DFT results

CaBe2Ge2 (P4/nmm)
functional: r2SCAN
ħω_ph at 50% of cumulative ρ(77 K): 17 meV

Ca2MoO5 (C2)
functional: r2SCAN
mass-specific isochoric heat capacity at 298 K: 0.597 J g⁻¹ K⁻¹